Within WC, SrCdSn₂O₆ (strontium cadmium tin oxide) (R3) (remark: doubtful: it includes the strain energy of another functional's geometry) is found to have an E_mix (ref. CdSnO₃ and SrSnO₃, both R3̄) of -2.987 meV atom⁻¹.